cubic K2LiAlF6 / DFT (PBE) / ρ 2.95 g/cc / E_compound − E_competing phases -19 meV per atom / cohesive energy (E_coh) 4.57 eV atom⁻¹; vs measured: K2LiAlF6 (high-temperature form, P3m1): density 2.998 g/cm³ (single crystal, X-ray density, X-ray diffraction)
AcRu2Ge2 [I4/mmm] / r2SCAN meta-GGA / magnetization M 0.00 μ_B/atom
RbLi4Br5 [#82] / r2SCAN meta-GGA / ΔH_f -1.75 eV atom⁻¹
CdPoO3 [#62] / r2SCAN+rVV10 / magnetization M 0.00 μ_B/atom